First-principles data

compound, space group, system, theory, remark, result
Zr2NbCN2, P-3m1, -, PBEsol, -, average DOS within approximately ±0.2 eV of the Fermi level 0.329 states/eV per atom
rock-salt indium(II) selenide, "Fm-3m, cubic", -, PBE+D3(BJ), -, average DOS within approximately ±0.2 eV of the Fermi level 0.493 states/eV per atom; ⟨v_F⟩ 8.489 10⁵ m/s; Voigt–Reuss–Hill shear modulus 14.50 GPa; isotropic Young's modulus in the Voigt–Reuss–Hill (VRH) scheme 40.08 GPa; total energy with respect to the P-6m2 structure 23.89 meV atom⁻¹
ordered PtNiSi0.5Ge1.5, "Pm, monoclinic", -, PBE, -, average DOS within approximately ±0.2 eV of the Fermi level 0.308 states/eV per atom
TaTi4C5, "I4/mmm, tetragonal", +1.6% biaxial strain in the (100) plane, PBE, -, average DOS within approximately ±0.2 eV of the Fermi level 0.224 states/eV per atom; E_strain 9.062 meV atom⁻¹; avg. in-plane stress (+ = tension) 8.653 GPa
HfVMoSi6, "P2, monoclinic", -, LDA, -, average DOS within approximately ±0.2 eV of the Fermi level 0.356 states/eV per atom
titanium(IV) sulfide, "P-3m1, trigonal", -1.5% biaxial strain in the (0001) plane, LDA, -, average DOS within approximately ±0.2 eV of the Fermi level 0.235 states/eV per atom; ⟨v_F⟩ 4.343 10⁵ m/s; E_strain 4.771 meV atom⁻¹; avg. in-plane stress (+ = tension) -2.934 GPa
Se, C2/m, at 1.5 GPa, r2SCAN+D3(BJ), doubtful, average DOS within approximately ±0.2 eV of the Fermi level 0.113 states/eV per atom
TiVGe2Si2, "C2, monoclinic", -, LDA, -, average DOS within approximately ±0.2 eV of the Fermi level 0.355 states/eV per atom
CuInTe2, C2/m, +0.5% biaxial strain in the (100) plane, LDA (VWN), -, average DOS within approximately ±0.2 eV of the Fermi level 0.665 states/eV per atom; ⟨v_F⟩ 5.790 10⁵ m/s
TaTiSi2, Pmmm, -, PBE, -, average DOS within approximately ±0.2 eV of the Fermi level 0.553 states/eV per atom; ⟨v_F⟩ 4.985 10⁵ m/s; Voigt–Reuss–Hill shear modulus 73.17 GPa; isotropic Young's modulus in the Voigt–Reuss–Hill (VRH) scheme 189.5 GPa; ν_H 0.295; longitudinal wave speed c_L in a polycrystal 5.700 km s⁻¹
Ti2Sn, P63/mmc, +1% biaxial strain in the (0001) plane, PBEsol, doubtful, average DOS within approximately ±0.2 eV of the Fermi level 0.635 states/eV per atom
ZnCuO2, "P4mm, tetragonal", -, rev-vdW-DF2, doubtful, average DOS within approximately ±0.2 eV of the Fermi level 0.232 states/eV per atom
TiSnSSe3, -, "sheet, +1% uniaxial strain along a shortest lattice vector", r²SCAN, -, "average DOS within approximately ±0.2 eV of the Fermi level 0.179 states/eV per atom; E_strain 0.422 meV atom⁻¹; σ_2D (uniaxial, tensile positive) 0.528 N/m"
FeB-type titanium monosilicide, -, -, rev-vdW-DF2, -, average DOS within approximately ±0.2 eV of the Fermi level 0.315 states/eV per atom
alpha-SnO, P4/nmm, -, LDA, -, average DOS within approximately ±0.2 eV of the Fermi level 0.058 states/eV per atom
CsCl-type InRh, -, -, PW91, -, average DOS within approximately ±0.2 eV of the Fermi level 0.586 states/eV per atom; ⟨v_F⟩ 3.771 10⁵ m/s
tantalum metal, "Im-3m, cubic", -, SCAN, -, average DOS within approximately ±0.2 eV of the Fermi level 1.280 states/eV per atom; ⟨v_F⟩ 6.338 10⁵ m/s
Ba2TaSnO6, "P4/mmm, tetragonal", -, PBEsol, doubtful, average DOS within approximately ±0.2 eV of the Fermi level 0.105 states/eV per atom
PdAg, "Pm, monoclinic", -, PBEsol, -, average DOS within approximately ±0.2 eV of the Fermi level 0.540 states/eV per atom
NiSBr, "Pmmn, orthorhombic", -, LDA (VWN), -, average DOS within approximately ±0.2 eV of the Fermi level 0.562 states/eV per atom
Si2SeCTe5, "P3m1, trigonal", -, rVV10, doubtful, average DOS within approximately ±0.2 eV of the Fermi level 0.156 states/eV per atom
VWCrN3, "P3m1, trigonal", -, WC, -, average DOS within approximately ±0.2 eV of the Fermi level 0.630 states/eV per atom
Pb2SiC, "Cm, monoclinic", -, WC, -, average DOS within approximately ±0.2 eV of the Fermi level 0.376 states/eV per atom
ordered NiSi0.75Ge0.25, "Pm, monoclinic", -2.25% biaxial strain in the (010) plane, r²SCAN, -, average DOS within approximately ±0.2 eV of the Fermi level 0.243 states/eV per atom; E_strain 6.325 meV atom⁻¹; avg. in-plane stress (+ = tension) -3.809 GPa